transition-state theory on RPBE with r2SCAN+rVV10's prefactor run on single Os adatom on the Au(100) surface (remark: the same calculation in r2SCAN+rVV10 missed its lab check on barriers; the adatom is metastable, as it's lower once it enters or rearranges the surface) finished: per-path rate constant for hopping in the lowest-barrier direction at 25 °C = 1.3e-12 s⁻¹, per-path rate constant for hopping in the lowest-barrier direction at 100 °C = 1.1e-07 s⁻¹, per-path rate constant for hopping in the lowest-barrier direction at 250 °C = 0.044 s⁻¹, per-path rate constant for hopping in the lowest-barrier direction at 400 °C = 56 s⁻¹
transition-state theory on PBEsol run on a single Cu adatom on Rh(111) with a quarter monolayer of O (remark: not checked against measurements; the search for paths was incomplete; the added element's arrangement is assumed; the prefactor is assumed, and may be tenfold off) finished: per-path rate constant for hopping in the lowest-barrier direction at 25 °C = 26000 s⁻¹, per-path rate constant for hopping in the lowest-barrier direction at 100 °C = 1.6e+06 s⁻¹, per-path rate constant for hopping in the lowest-barrier direction at 250 °C = 1.8e+08 s⁻¹, per-path rate constant for hopping in the lowest-barrier direction at 400 °C = 2.7e+09 s⁻¹